LAK run on Pt3TiTa4 in Cmmm (remark: doubtful: it includes the strain energy of another functional's geometry) finished: mixing energy relative to Ta5Pt3 and Ti5Pt3 in the Cmmm structure = 4.256 meV atom⁻¹